DFT results

Calculations on an O atom (bonded to 3 In and 1 Zn; 3.11 Å from the defect) at an O vacancy holding two H (charge 0; as two H on metals; the missing O was bonded to 2 Ga and 1 Zn; nearest metals Ga at 1.9 Å, Zn at 2.1 Å, Ga at 2.2 Å, In at 3.4 Å and Ga at 3.7 Å) in reduced-density amorphous InGaZnO4 (ρ = 5.24 g cm⁻³) with DFT-r2SCAN (remark: such values missed their lab check; a learned potential made the glass) yield a ¹⁷O C_Q of 3.62 MHz and an EFG asymmetry parameter η of 0.74.